First-principles data

At the LAK ΔSCF on r2SCAN geometries level, an In atom (neighbours O at 2.15, 2.16, 2.19, 2.20, 2.24 and 2.54 Å; nearest metal Zn at 3.18 Å; 3.71 Å from the defect) at interstitial H (charge +1; as a hydroxyl; nearest metals In at 2.5 Å, In at 2.7 Å, In at 2.7 Å, Zn at 2.8 Å and Zn at 2.9 Å) in amorphous In-Zn-O with In:Zn = 1:1 (remark: not checked against measurements; a learned potential made the glass; includes a lasting rearrangement of the glass; without the cell's charged background, about 0.2 eV higher per unit of positive charge) shows an E$_{B}$(In 3d) − ⟨E$_{B}$(In 3d, defect-free film)⟩ of 0.00 eV.
According to HSE06 ΔSCF on r2SCAN geometries, an In atom (with a share of the trapped electrons; neighbours O at 2.14, 2.17, 2.28, 2.37 and 2.40 Å; nearest metal In at 2.81 Å; 2.97 Å from the defect) at interstitial H (charge -1; as a hydroxyl; nearest metals Zn at 2.3 Å, Zn at 2.4 Å, Ga at 2.5 Å, In at 2.7 Å and In at 3.0 Å) in amorphous indium gallium zinc oxide with an atomic ratio of In:Ga:Zn = 1:2:1 (remark: not checked against measurements; a learned potential made the glass; metals trap two of the electrons, and in HSE06 such forms are almost never as stable as charge +1; without the cell's charged background, about 0.2 eV higher per unit of positive charge) has an E$_{B}$(In 3d) − ⟨E$_{B}$(In 3d, defect-free film)⟩ of -0.63 eV.